Computed values

With DFT-HSE06, we obtain for a Tc-for-In substitution (TcIn) in bixbyite indium sesquioxide (space group Ia-3, cubic) (q = +2, S = 1, 6-coordinate In site, mean In–O distance 2.19 Å, near-C2 symmetry) a total net spin on indium atoms of 0.05 electrons, a total net spin on oxygen atoms of 0.38 electrons and a total net spin on technetium atoms of 1.57 electrons.